Computed values

Task: estimate the rMS-RPBEl result for cubic Ba$_{3}$GaO in Pm$\bar{3}$m.
Answer: calculated bandgap energy 0.00 eV

Task: estimate the DFT-PBEsol result for rhombohedral ordered In$_{0.5}$Ga$_{0.5}$As in R3m (on the lattice of InGaP2).
Answer: calculated minimum direct band gap 0.254 eV
Measurements on In0.5Ga0.5As (alloy, F-43m) find a band gap of 0.72 eV (polycrystal, 300 K, direct, n = 5e16 to 2.5e18 cm-3, photoconductivity).